formula	system	method	remark	result
Ga,V-codoped polar orthorhombic ZrO2 (Pca2₁) with 3.12% Ga and 3.12% V on the cation sites	stress-free, one quasi-random Zr30GaVO64 cell, single domain, axis 1 the long one and 3 along the polarization as counted from fluorite	DFT-LDA	not checked against measurements	piezoelectric strain constant d33 -3.1 pm/V; piezoelectric strain constant d31 -3.2 pm/V; piezoelectric strain constant d32 -3.2 pm/V; piezoelectric strain constant d15 -3.3 pm/V; piezoelectric strain constant d24 11.3 pm/V; piezoelectric strain coefficient d33,f of a laterally clamped film, along c -5.18 pm/V
Ca,Nb-codoped polar orthorhombic ZrO2 (Pca2₁) with 6.25% Ca and 12.5% Nb on the cation sites	stress-free, one quasi-random Zr26Nb4Ca2O64 cell, single domain, axis 1 the long one and 3 along the polarization as counted from fluorite	r²SCAN+rVV10	not checked against measurements	piezoelectric strain constant d33 -1.7 pm/V; piezoelectric strain constant d31 -3.8 pm/V; piezoelectric strain constant d32 -3.4 pm/V; piezoelectric strain constant d15 -2.1 pm/V; piezoelectric strain constant d24 14.0 pm/V; piezoelectric strain coefficient d33,f of a laterally clamped film, along c -3.96 pm/V
Sc,P-codoped polar orthorhombic HfO2 (Pca2₁) with 3.12% Sc and 3.12% P on the cation sites	stress-free, one quasi-random Hf30ScPO64 cell, single domain, axis 1 the long one and 3 along the polarization as counted from fluorite	DFT-LDA	not checked against measurements	piezoelectric strain constant d33 -2.0 pm/V; piezoelectric strain constant d31 -2.2 pm/V; piezoelectric strain constant d32 -2.1 pm/V; piezoelectric strain constant d15 -1.7 pm/V; piezoelectric strain constant d24 7.8 pm/V; piezoelectric strain coefficient d33,f of a laterally clamped film, along c -3.48 pm/V
Mg,Ta-codoped polar orthorhombic ZrO2 (Pca2₁) with 6.25% Mg and 12.5% Ta on the cation sites	stress-free, one quasi-random Zr26Ta4Mg2O64 cell, single domain, axis 1 the long one and 3 along the polarization as counted from fluorite	HSE06 hybrid DFT	not checked against measurements	piezoelectric strain constant d33 -1.9 pm/V; piezoelectric strain constant d31 -7.9 pm/V; piezoelectric strain constant d32 -2.1 pm/V; piezoelectric strain constant d15 -5.7 pm/V; piezoelectric strain constant d24 7.4 pm/V; piezoelectric strain coefficient d33,f of a laterally clamped film, along c -4.16 pm/V
polar orthorhombic (Pca21) ZrO2 with La on 3.12% of the cation sites and V on 3.12% of the cation sites	stress-free, one quasi-random Zr30LaVO64 cell, single domain, axis 1 the long one and 3 along the polarization as counted from fluorite	DFT (PBEsol)	not checked against measurements	piezoelectric strain constant d33 -2.9 pm/V; piezoelectric strain constant d31 -5.9 pm/V; piezoelectric strain constant d32 -2.9 pm/V; piezoelectric strain constant d15 -6.1 pm/V; piezoelectric strain constant d24 11.4 pm/V; piezoelectric strain coefficient d33,f of a laterally clamped film, along c -5.45 pm/V
polar orthorhombic (Pca21) HfO2 with Eu on 18.8% of the cation sites and compensating vacancies on 4.69% of the O sites	stress-free, one quasi-random Hf26Eu6O61 cell, single domain, axis 1 the long one and 3 along the polarization as counted from fluorite	DFT-LDA	not checked against measurements; the polar phase is strongly distorted; a more distorted form of the stress-free polar phase is lower; functionals disagree widely	piezoelectric strain constant d33 -4.5 pm/V; piezoelectric strain coefficient d33,f of a laterally clamped film, along c -3.76 pm/V
lanthanum- and yttrium-doped Pca2_1 HfO2 with the two dopants on 3.12% and 3.12% of the cation sites respectively and 1.56% of the O sites vacant for charge compensation	stress-free, one quasi-random Hf30LaYO63 cell, single domain, axis 1 the long one and 3 along the polarization as counted from fluorite	DFT-LDA	not checked against measurements	piezoelectric strain constant d33 -3.0 pm/V; piezoelectric strain constant d31 -0.9 pm/V; piezoelectric strain constant d32 -2.5 pm/V; piezoelectric strain constant d15 -1.5 pm/V; piezoelectric strain constant d24 7.1 pm/V; piezoelectric strain coefficient d33,f of a laterally clamped film, along c -4.15 pm/V
La,W-codoped polar orthorhombic HfO2 (Pca2₁) with 6.25% La and 3.12% W on the cation sites	stress-free, one quasi-random Hf29La2WO64 cell, single domain, axis 1 the long one and 3 along the polarization as counted from fluorite	DFT (PBEsol)	not checked against measurements	piezoelectric strain constant d33 -2.4 pm/V; piezoelectric strain constant d31 -4.2 pm/V; piezoelectric strain constant d32 -1.6 pm/V; piezoelectric strain constant d15 -3.1 pm/V; piezoelectric strain constant d24 7.8 pm/V; piezoelectric strain coefficient d33,f of a laterally clamped film, along c -4.23 pm/V
wurtzite ZnO doped with 50% Ca on the cation sites	stress-free, one quasi-random Zn24Ca24O48 cell, single domain	r2SCAN meta-GGA	the same calculation in r2SCAN+rVV10 missed its lab check; uncertain, as one strain is very soft	piezoelectric strain constant d33 65.8 pm/V; piezoelectric strain constant d31 -23.4 pm/V; piezoelectric strain constant d15 -4.7 pm/V
polar orthorhombic (Pca21) HfO2 with Se on 3.12% of the anion sites	stress-free, Hf32O62Se2 cell, single domain, axis 1 the long one and 3 along the polarization as counted from fluorite	DFT-LDA	not checked against measurements	piezoelectric strain constant d33 -4.2 pm/V; piezoelectric strain constant d31 1.9 pm/V; piezoelectric strain constant d32 -5.4 pm/V; piezoelectric strain constant d15 -1.7 pm/V; piezoelectric strain constant d24 12.0 pm/V; piezoelectric strain coefficient d33,f of a laterally clamped film, along c -5.47 pm/V
La- and H-doped o-HfO2 (Pca2₁), La on 6.25% of cation sites and H on 3.12% of anion sites	stress-free, one quasi-random Hf30La2O62H2 cell, single domain, axis 1 the long one and 3 along the polarization as counted from fluorite	DFT (PBEsol)	not checked against measurements	piezoelectric strain constant d33 -2.3 pm/V; piezoelectric strain constant d31 -3.0 pm/V; piezoelectric strain constant d32 -1.7 pm/V; piezoelectric strain constant d15 -3.0 pm/V; piezoelectric strain constant d24 6.7 pm/V; piezoelectric strain coefficient d33,f of a laterally clamped film, along c -3.86 pm/V
wurtzite-type Zn0.67Mg0.33O containing Ga at 4.17% of cation sites and charge-balancing cation vacancies at 2.08% of cation sites	stress-free, one quasi-random Zn29Mg16Ga2O48 cell, single domain	DFT-LDA	the same calculation in r2SCAN+rVV10 missed its lab check	piezoelectric strain constant d33 16.5 pm/V; piezoelectric strain constant d31 -7.4 pm/V; piezoelectric strain constant d15 -11.6 pm/V; piezoelectric strain coefficient d33,f of a laterally clamped film, along c 8.10 pm/V
polar orthorhombic (Pca21) ZrO2 with N on 1.56% of the anion sites and H on 1.56% of the anion sites	stress-free, Zr32O62NH cell, single domain, axis 1 the long one and 3 along the polarization as counted from fluorite	r2SCAN meta-GGA	not checked against measurements	piezoelectric strain constant d33 -1.3 pm/V; piezoelectric strain constant d31 -3.5 pm/V; piezoelectric strain constant d32 -3.0 pm/V; piezoelectric strain constant d15 -3.4 pm/V; piezoelectric strain constant d24 8.2 pm/V; piezoelectric strain coefficient d33,f of a laterally clamped film, along c -3.30 pm/V
polar orthorhombic (Pca21) Hf0.5Zr0.5O2 with Ga on 3.12% of the cation sites and F on 1.56% of the anion sites	stress-free, one quasi-random Zr16Hf15GaO63F cell, single domain, axis 1 the long one and 3 along the polarization as counted from fluorite	DFT-LDA	not checked against measurements	piezoelectric strain constant d33 -2.9 pm/V; piezoelectric strain constant d31 -1.9 pm/V; piezoelectric strain constant d32 -2.2 pm/V; piezoelectric strain constant d15 -3.1 pm/V; piezoelectric strain constant d24 8.7 pm/V; piezoelectric strain coefficient d33,f of a laterally clamped film, along c -4.28 pm/V
polar orthorhombic (Pca21) Hf0.75Zr0.25O2 with Mg on 3.12% of the cation sites and compensating vacancies on 1.56% of the O sites	stress-free, one quasi-random Hf23Zr8MgO63 cell, single domain, axis 1 the long one and 3 along the polarization as counted from fluorite	r²SCAN+rVV10	not checked against measurements	piezoelectric strain constant d33 -1.9 pm/V; piezoelectric strain constant d31 -2.2 pm/V; piezoelectric strain constant d32 -2.3 pm/V; piezoelectric strain constant d15 -2.5 pm/V; piezoelectric strain constant d24 7.2 pm/V; piezoelectric strain coefficient d33,f of a laterally clamped film, along c -3.27 pm/V
Al,Mo-codoped polar orthorhombic HfO2 (Pca2₁) with 6.25% Al and 3.12% Mo on the cation sites	stress-free, one quasi-random Hf29Al2MoO64 cell, single domain, axis 1 the long one and 3 along the polarization as counted from fluorite	r²SCAN+rVV10	not checked against measurements; uncertain, as one strain is very soft	piezoelectric strain constant d33 -2.4 pm/V; piezoelectric strain constant d31 -7.2 pm/V; piezoelectric strain constant d32 -2.1 pm/V; piezoelectric strain constant d15 -6.0 pm/V; piezoelectric strain constant d24 7.7 pm/V